a-InGaZnO₄ obtained at a quenching rate of 3 K ps⁻¹, metal with a share of the trapped electrons at an O vacancy holding one H (charge -1; with two electrons trapped on metals) by r2SCAN meta-GGA (remark: such values missed their lab check; a learned potential made the glass; some sites may ionize in a larger cell; some sites include a lasting rearrangement of the glass; most sites are probably less stable than at charge +1) => absolute ⁷¹Ga C_Q (mean of 24 sites where that metal is Ga) 23.2 MHz, lowest gallium-71 quadrupolar coupling magnitude C_Q across 24 sites where the atom is gallium 8.8 MHz, magnitude of the strongest ⁷¹Ga NMR quadrupolar coupling C_Q among 24 such Ga sites 50.7 MHz, 1σ spread of the ⁷¹Ga NQCC (C_Q, absolute value) across 24 Ga-occupied sites 9.8 MHz
amorphous In-Ga mixed oxide with a molar In-to-Ga ratio of 1:2, nearest metal to an H on metal at an O vacancy holding one H (charge -1; with two electrons trapped on metals) by r2SCAN meta-GGA (remark: such values missed their lab check; a learned potential made the glass; some sites may ionize in a larger cell; some sites aren't minima in HSE06; some sites include a lasting rearrangement of the glass; most sites are probably less stable than at charge +1) => absolute ⁷¹Ga C_Q (mean of 21 sites where that metal is Ga) 25.0 MHz, lowest gallium-71 quadrupolar coupling magnitude C_Q across 21 sites where the atom is gallium 8.1 MHz, magnitude of the strongest ⁷¹Ga NMR quadrupolar coupling C_Q among 21 such Ga sites 38.8 MHz, 1σ spread of the ⁷¹Ga NQCC (C_Q, absolute value) across 21 Ga-occupied sites 8.3 MHz, average absolute C_Q of ⁷¹Ga, 12 sites with 3 O and 1 H neighbours 24.6 MHz, average absolute C_Q of ⁷¹Ga, 9 sites with 4 O and 1 H neighbours 25.5 MHz
amorphous oxide with a metal composition of In:Ga:Zn = 3:1:2, nearest metal to an H on metal at interstitial H (charge -1) by r2SCAN meta-GGA (remark: such values missed their lab check; a learned potential made the glass; some sites aren't minima in HSE06; some sites include a lasting rearrangement of the glass; most sites probably have a lower form) => absolute ⁷¹Ga C_Q (mean of 5 sites where that metal is Ga) 17.6 MHz, lowest gallium-71 quadrupolar coupling magnitude C_Q across 5 sites where the atom is gallium 7.9 MHz, magnitude of the strongest ⁷¹Ga NMR quadrupolar coupling C_Q among 5 such Ga sites 27.7 MHz, 1σ spread of the ⁷¹Ga NQCC (C_Q, absolute value) across 5 Ga-occupied sites 7.7 MHz
amorphous oxide with a metal composition of In:Ga:Zn = 3:1:1, metal with a share of the trapped electrons at an O vacancy (charge 0) by HSE06 on r²SCAN geometries (remark: such values missed their lab check; a learned potential made the glass; some sites may ionize in a larger cell; some sites include a lasting rearrangement of the glass) => absolute ⁷¹Ga C_Q (mean of 11 sites where that metal is Ga) 17.0 MHz, lowest gallium-71 quadrupolar coupling magnitude C_Q across 11 sites where the atom is gallium 9.8 MHz, magnitude of the strongest ⁷¹Ga NMR quadrupolar coupling C_Q among 11 such Ga sites 28.2 MHz, 1σ spread of the ⁷¹Ga NQCC (C_Q, absolute value) across 11 Ga-occupied sites 5.3 MHz, average absolute ⁷¹Ga C_Q of the 7 Ga sites with 3 O bonds 14.9 MHz, average absolute ⁷¹Ga C_Q of the 4 Ga sites with 4 O bonds 20.7 MHz
Ga₂O₃ in the amorphous state, metal atom (of those within 4 Å) whose 1s level changes most at an O vacancy (charge +2) by LAK on r²SCAN geometries (remark: such values missed their lab check; a learned potential made the glass; some sites aren't minima in HSE06; some sites include a lasting rearrangement of the glass) => absolute ⁷¹Ga C_Q (mean of 39 sites where that metal is Ga) 24.1 MHz, lowest gallium-71 quadrupolar coupling magnitude C_Q across 39 sites where the atom is gallium 9.6 MHz, magnitude of the strongest ⁷¹Ga NMR quadrupolar coupling C_Q among 39 such Ga sites 53.4 MHz, 1σ spread of the ⁷¹Ga NQCC (C_Q, absolute value) across 39 Ga-occupied sites 10.5 MHz, average absolute ⁷¹Ga C_Q of the 24 Ga sites with 4 O bonds 26.6 MHz, average absolute ⁷¹Ga C_Q of the 14 Ga sites with 5 O bonds 19.7 MHz